Computed values

r2SCAN gives TiRu3 (Pm-3m) a V/N of 14.0 Å³/atom.

HSE06 gives Au2C (P63/mmc) (on the lattice of Au2B) a DOS near E_F (about ±0.2 eV) of 0.371 states/eV per atom.

r2SCAN predicts that Ni3Sn (I4/mmm) ((110)-plane biaxial strain: -1%) (remark: without LO-TO splitting) has a highest-frequency Γ mode without LO–TO splitting of 266 cm^-1.

SevenNet-l3i5 (machine-learned potential) predicts that Al4PAsSb2 (Pmm2) has a heat of formation of -0.34 eV/atom.

PBEsol predicts that Rh5Co (P4/mmm) has a cell parameter a of 2.659 Å, a c-axis lattice parameter of 11.06 Å, a mass density of 12.18 g/cm3, a mean distance to the closest neighbouring atom of 2.606 Å, a shortest Co nearest-neighbour distance of 2.554 Å and a maximum first-shell bond length around cobalt of 2.659 Å.

HSE06 predicts that AgCuGa2Se4 (I-4) (under 6 GPa) has a calculated energy band gap of 1.61 eV.

MACE-MPA-0+D3(BJ) (machine-learned potential) gives Cu2GeO3 (Cc) a K_0 of 70 GPa.

rVV10 predicts that Sb2SnSe5 (P1) ((001)-plane biaxial strain: -2.4%) has a V/N of 32.4 Å³/atom.

r2SCAN gives La2Ag2SiZn (P3m1) a mass density of 6.735 g/cm3, a mean distance to the closest neighbouring atom of 2.811 Å, a cell parameter a of 4.501 Å, a c-axis lattice parameter of 8.248 Å and an avg. NN distance at the Zn site (3 neighbors) of 2.600 Å.

HSE03 gives ZrGa2-type TiAl2 ((100) plane strained biaxially by -3%, remaining dimensions unchanged) a calculated energy band gap of 0.00 eV.

PBEsol+SOC predicts that VCu3 (Fm-3m) has a calculated energy band gap of 0.00 eV.

LDA gives LaCS (C2/m) a calculated energy band gap of 1.57 eV.

r2SCAN+SOC predicts that HfTiIr4Zn2 (P4/mmm) has a DOS near E_F (about ±0.2 eV) of 0.110 states/eV per atom.

PBEsol gives TlSbF6 (thallium(I) hexafluoroantimonate) (R-3m) ([1-100], [11-20] shear strain component = +4.5%) a lowest zone-center optical phonon frequency (negative if imaginary) of -31.48 cm^-1, a mean electronic dielectric constant ε_∞ of 2.466 and a long-wavelength index of refraction (isotropic average) of 1.570.

r2SCAN gives Cu2SiS3 (Cmc21) a heat of formation of -0.57 eV/atom.

PET-MAD-S 1.6 (machine-learned potential) gives NaAu3TiS4 (P-43m) a V/N of 23.0 Å³/atom.

MACE-MPA-0 (machine-learned potential) gives Ga2AlAsP4 (Amm2) a lowest zone-center optical phonon frequency (negative if imaginary) of 46.65 cm^-1.

PBEsol predicts that Pd2CoAu (P4/mmm) (remark: without LO-TO splitting) has a highest-frequency Γ mode without LO–TO splitting of 245 cm^-1.

r2SCAN predicts that Hf3S2Se2Te2 (P3m1) ((0001)-plane biaxial strain: -0.75%) has a DOS near E_F (about ±0.2 eV) of 0.177 states/eV per atom.

PBEsol gives TiOsIrIn (F-43m) a heat of formation of -0.35 eV/atom.

HSE06 predicts that TiTaCu2 (P-6m2) has a V/N of 15.1 Å³/atom.

r2SCAN gives InGaAs2O8 (C2) (remark: doubtful: two programs disagree under PBEsol) a cell parameter a of 6.955 Å and a b of 7.036 Å.

SCAN+rVV10 gives Ba2LiAuO4 (P4/mmm) a hole eff. mass (directional harmonic avg.) of 1.255 m_0.

r2SCAN predicts that ScHfTi2P2 (I4mm) has an electron-phonon resistivity at 300 K of 26.2 μΩ-cm.

optPBE-vdW predicts that 1T-NbSe2 (P-3m1) has a DOS near E_F (about ±0.2 eV) of 0.645 states/eV per atom and an average Fermi velocity of 4.249 10⁵ m/s.

r2SCAN gives Ta3Pd2 (I4/mmm) ((001)-plane biaxial strain: -1%) a DOS near E_F (about ±0.2 eV) of 0.640 states/eV per atom and a ⟨σ_∥⟩ (tension positive) of -2.751 GPa.

r2SCAN predicts that CsCl-type rhodium aluminide ((111)-plane biaxial strain: +2%) has a lowest zone-center optical phonon frequency (negative if imaginary) of 256.6 cm^-1.

B1WC gives PbBi2SnO6 (R3) a calculated direct band gap of 3.428 eV.

PET-OMat-S (machine-learned potential) gives MgScInAl (Pmmm) a G_Hill of 43.82 GPa, a VRH-averaged elastic modulus E of 107.0 GPa, a Hill-averaged Poisson ratio of 0.221, a longitudinal wave speed c_L in a polycrystal of 5.349 km/s, an isotropic aggregate V_S of 3.202 km/s and an elastic-constant Debye temperature T_D of 385.4 K.

v2-sregTM predicts that KCdP (P-6m2) has a calculated direct band gap of 0.453 eV.

HSE06+D3 gives CaAgSI (R-3m) a calculated direct band gap of 2.665 eV.

rMS-RPBEl predicts that Pb2VO4 (I4/mmm) (in the Ba2VO4 lattice) has a highest spin moment of any atom of 1.009 μ_B.